Calculated properties

MACE-MPA-0 (machine-learned potential) gives trigonal Ba2ZnAu (space group P3m1) (remark: without LO-TO splitting) a highest Γ-point phonon frequency of 119 1/cm. optPBE-vdW predicts that tetragonal Ca2AuMg (space group P4/mmm) has a frequency of the lowest Γ-point optical mode (negative values denote imaginary frequencies) of 34.39 1/cm. WC predicts that tetragonal CsNa2BN2 (space group I4/mmm) has a volume of 16.4 A^3/atom. LDA predicts that tetragonal BaAl2Ga2 (space group I4/mmm) (using the BaAl2Sn2 cell parameters) has a DOS near EF (about ±0.2 eV) of 0.453 states/eV per atom. r2SCAN gives Ba2ZrTiO6 (space group Fm-3m) (+0.75% uniaxial strain along [111]) a static k value of 147.8. GW (G₀W₀@PBEsol) predicts that tetragonal CdZn5S6 (space group P-4m2) has a calculated minimum direct band gap of 2.822 eV. PET-OMat-S (machine-learned potential) predicts that rhombohedral BaRhInSn (space group R3m) (remark: without LO-TO splitting) has a highest Γ-point phonon frequency of 164 1/cm. MACE-MPA-0 (machine-learned potential) gives tetragonal W2RhCu (space group I4/mmm) a shear modulus (VRH average) of 80.17 GPa, an aggregate Young's modulus Y (VRH) of 221.3 GPa, a C11 of 370.8 GPa, a C12 of 333.2 GPa, a C13 of 239.5 GPa and a C33 of 404.9 GPa. PBEsol predicts that BaAlGaSe4 (space group Ama2) (+1.5% uniaxial strain along [001]) has a volume of 28.2 A^3/atom. HSE06 predicts that orthorhombic FeRu3Ga12 (space group Amm2) ((001) plane strained biaxially by +3.6%) has a volume of 17.9 A^3/atom. r2SCAN gives BaSnZr2O6 (space group Imm2) a frequency of the lowest Γ-point optical mode (negative values denote imaginary frequencies) of -59.59 1/cm, a direction-averaged optical dielectric constant of 4.965 and a static refractive index n(0) averaged over directions of 2.228. r2SCAN predicts that cubic Sc4P3S (space group Pm-3m) has a volumetric mass density of 3.412 g/cm3, a ⟨dNN⟩ of 2.647 Å, a cell parameter a of 5.294 Å, an average distance d_avg from S to the 6 nearest atoms of 2.647 Å and an average distance d_avg from P to the 6 nearest atoms of 2.647 Å. r2SCAN gives RbCrF6 (space group R-3) (-2.4% biaxial strain in the (0001) plane) an out-of-plane strain normal to (0001) of 1.034 %. RPA@r2SCAN gives tetragonal SrSiP (space group P4/nmm) (remark: doubtful: it includes the strain energy of another functional's geometry) an E_form of -0.61 eV/atom. r2SCAN predicts that triclinic MgGa2SeSTe2 (space group P1) has a volumetric mass density of 4.456 g/cm3, a ⟨dNN⟩ of 2.439 Å, a cell parameter a of 5.871 Å, a cell length b of 6.105 Å, a c lattice constant of 6.884 Å and an average distance d_avg from S to the 3 nearest atoms of 2.372 Å. PBEsol gives trigonal HfVInN (space group P-3m1) (using the HfTiInN cell parameters) a ρ(300 K) of 65.6 μΩ-cm. HSE06 gives trigonal Na3In2GaO6 (space group P-31m) (+2% [0001] uniaxial strain, lateral dimensions fixed) a calculated minimum direct band gap of 3.716 eV. r2SCAN gives rhombohedral Mg4Te5O3 (space group R3) a directionally averaged hole effective mass (harmonic mean) of 0.517 m₀. optB88-vdW predicts that orthorhombic ordered In0.6Ga0.2Al0.2P (space group Imm2) has a directionally averaged hole effective mass (harmonic mean) of 0.185 m₀. optB88-vdW gives K3Na3Sb2AsH3 (space group R3) (remark: doubtful: it includes the strain energy of another functional's geometry) an E_form of -0.35 eV/atom. vdW-DF-C09 gives orthorhombic AuInSn (space group Ima2) (remark: without LO-TO splitting) a highest Γ-point phonon frequency of 157 1/cm. rVV10 predicts that trigonal NbSn3S8 (space group P-3m1) (under 1 GPa) has a DOS near EF (about ±0.4 eV) of 0.323 states/eV per atom. r2SCAN-L predicts that L12 NiPt3 (space group Pm-3m) has a volume of 14.6 A^3/atom. HSE06 predicts that rhombohedral Pb4SnSSe4 (space group R3m) has a calculated minimum direct band gap of 0.541 eV.